Computed values

DFT (PBEsol) predicts that Mg2ScWS3O3 (P1) (remark: without LO-TO splitting) has a top zone-centre optical mode of 886 cm⁻¹. HSE06 hybrid DFT predicts that ZrMnCoGe (F-43m, cubic) ((001) biaxial strain, ε∥ = +3%, ε⊥ = 0) (remark: without LO-TO splitting) has a top zone-centre optical mode of 264 cm⁻¹. Experiment gives unstrained TiO2 (rutile, P42/mnm) a highest zone-centre phonon of 24.78 THz (B2g mode, Raman scattering). DFT (PBEsol) predicts that titanium(IV) oxide-II (+2.4% axial strain in the [010] direction) (remark: without LO-TO splitting) has a top zone-centre optical mode of 802 cm⁻¹. DFT (PBEsol) predicts that 1T-platinum ditelluride (+0.75% shear deformation between [1-100] and [11-20]) (remark: without LO-TO splitting) has a top zone-centre optical mode of 171 cm⁻¹. r2SCAN meta-GGA predicts that LaAuZnAs2 (P3m1) (remark: without LO-TO splitting) has a top zone-centre optical mode of 183 cm⁻¹. r2SCAN meta-GGA gives AuInSn (F-43m) (remark: without LO-TO splitting) a top zone-centre optical mode of 112 cm⁻¹. SevenNet-l3i5 (machine-learned potential) predicts that Hf₂MnRh (P4/mmm, tetragonal) (remark: without LO-TO splitting) has a top zone-centre optical mode of 193 cm⁻¹. r2SCAN meta-GGA predicts that CaCuF₆ (R-3, rhombohedral) (+0.8% (0001) biaxial strain) (remark: without LO-TO splitting) has a top zone-centre optical mode of 570 cm⁻¹.